Calculated properties

LaZn3Si (I4mm) by PET-OMat-S (machine-learned potential) -> Hill shear modulus 52.20 GPa, VRH Young's modulus 127.6 GPa, single-crystal elastic constant C11 138.9 GPa, single-crystal elastic constant C12 42.28 GPa, single-crystal elastic constant C13 51.75 GPa, single-crystal elastic constant C33 121.2 GPa
Hg6Se5S (C2) by MACE-MPA-0+D3(BJ) (machine-learned potential) -> Hill shear modulus 12.75 GPa, VRH Young's modulus 33.50 GPa, highest Γ-point phonon frequency of the simulation cell 299.7 cm-1, alloy formation enthalpy from the P3221 parent compounds HgSe and HgS 1.738 meV/atom, VRH Poisson's ratio 0.313, v_L (polycrystal) 2.322 km s⁻¹
Sc2VPO8 (I-4m2) by PET-MAD-S 1.6 (machine-learned potential) -> Hill shear modulus 66.89 GPa, VRH Young's modulus 175.4 GPa, highest Γ-point phonon frequency of the simulation cell 1008 cm-1, alloy formation enthalpy from the I41/amd parent compounds ScVO4 and ScPO4 1.720 meV/atom, VRH Poisson's ratio 0.311, v_L (polycrystal) 8.101 km s⁻¹
cubic aluminum niobate (F-43m) by GGA-PBEsol -> Hill shear modulus 20.56 GPa, VRH Young's modulus 57.53 GPa, single-crystal elastic constant C11 112.8 GPa, single-crystal elastic constant C12 86.46 GPa, single-crystal elastic constant C44 27.71 GPa
rhombohedral Mg2 Nb1 O6 Y1 (R3) by GGA-PBEsol -> Hill shear modulus 73.20 GPa, VRH Young's modulus 187.3 GPa, single-crystal elastic constant C11 262.0 GPa, single-crystal elastic constant C12 115.7 GPa, single-crystal elastic constant C13 79.95 GPa
tetragonal Cd1 Hg4 Te5 (I-4m2) by PET-MAD-S 1.6 (machine-learned potential) -> Hill shear modulus 8.89 GPa, VRH Young's modulus 24.72 GPa, single-crystal elastic constant C11 54.80 GPa, single-crystal elastic constant C12 23.21 GPa, single-crystal elastic constant C13 35.15 GPa, single-crystal elastic constant C33 43.31 GPa [experimental value: Hg0.8Cd0.2Te (alloy, F-43m): Young's modulus = 48.1 GPa (single crystal, (111) face, Bridgman-grown)]
tetragonal As2 Ba1 Mg2 (I4/mmm) by r²SCAN -> Hill shear modulus 23.16 GPa, VRH Young's modulus 59.26 GPa, single-crystal elastic constant C11 107.8 GPa, single-crystal elastic constant C12 10.81 GPa, single-crystal elastic constant C13 23.33 GPa
Ba2RuGaO6 (Fm-3m) by MACE-MPA-0 (machine-learned potential) (remark: not the ground state) -> Hill shear modulus 68.38 GPa, VRH Young's modulus 176.1 GPa, single-crystal elastic constant C11 201.8 GPa, single-crystal elastic constant C12 106.6 GPa, single-crystal elastic constant C44 87.21 GPa, VRH Poisson's ratio 0.288
titanium dioxide(B) (C2/m) by PET-OMAD-S (machine-learned potential) -> Hill shear modulus 61.57 GPa, VRH Young's modulus 166.3 GPa, VRH Poisson's ratio 0.351, v_L (polycrystal) 8.450 km s⁻¹, polycrystalline transverse sound velocity 4.053 km s⁻¹, Debye temperature from elastic constants 596.1 K [experimental value: TiO2 (phase not stated): shear modulus = 115 GPa, Poisson's ratio = 0.28 (polycrystal, 298 K), transverse speed of sound = 5.13 km/s (298 K); TiO2 (rutile, P42/mnm): Young's modulus = 277 GPa, longitudinal speed of sound = 9400 m/s (average value), Debye temperature = 760 K]
orthorhombic Ag2 As1 Cs4 P1 (Amm2) by PET-MAD-S 1.6 (machine-learned potential) -> Hill shear modulus 8.82 GPa, VRH Young's modulus 22.76 GPa, VRH Poisson's ratio 0.290, v_L (polycrystal) 2.459 km s⁻¹, polycrystalline transverse sound velocity 1.338 km s⁻¹, Debye temperature from elastic constants 134.7 K
hexagonal Ga1 Rh1 Ti1 (P63/mmc) by PET-OMAD-S (machine-learned potential) -> Hill shear modulus 30.20 GPa, VRH Young's modulus 85.42 GPa, single-crystal elastic constant C11 271.3 GPa, single-crystal elastic constant C12 153.2 GPa, single-crystal elastic constant C13 96.13 GPa, single-crystal elastic constant C33 266.9 GPa
trigonal Ba2 H2 Se1 (P-3m1) by MACE-MPA-0 (machine-learned potential) -> Hill shear modulus 21.21 GPa, VRH Young's modulus 52.86 GPa, single-crystal elastic constant C11 62.86 GPa, single-crystal elastic constant C12 18.47 GPa, single-crystal elastic constant C13 22.80 GPa, single-crystal elastic constant C33 58.58 GPa
Hg4SSe2Te (I-42m) by GGA-PBEsol -> Hill shear modulus 14.45 GPa, VRH Young's modulus 39.58 GPa, single-crystal elastic constant C11 61.29 GPa, single-crystal elastic constant C12 45.45 GPa, single-crystal elastic constant C13 45.58 GPa, single-crystal elastic constant C33 60.80 GPa
rhombohedral Cd3 Hg2 Se2 Te3 (R3m) by GGA-PBEsol -> Hill shear modulus 13.96 GPa, VRH Young's modulus 37.93 GPa, single-crystal elastic constant C11 67.41 GPa, single-crystal elastic constant C12 35.46 GPa, single-crystal elastic constant C13 31.00 GPa, single-crystal elastic constant C33 72.00 GPa
hexagonal Al5 Mo1 (P-62m) by MACE-MPA-0 (machine-learned potential) -> Hill shear modulus 54.69 GPa, VRH Young's modulus 143.6 GPa, single-crystal elastic constant C11 224.7 GPa, single-crystal elastic constant C12 88.86 GPa, single-crystal elastic constant C13 75.73 GPa, single-crystal elastic constant C33 222.7 GPa
Cu2CoIrS4 (Pm) by PET-OMat-S (machine-learned potential) -> Hill shear modulus 31.98 GPa, VRH Young's modulus 86.85 GPa, highest Γ-point phonon frequency of the simulation cell 422.9 cm-1, alloy formation enthalpy from the P21/m parent compounds CuIrS2 and CuCoS2 11.35 meV/atom, VRH Poisson's ratio 0.358, v_L (polycrystal) 4.895 km s⁻¹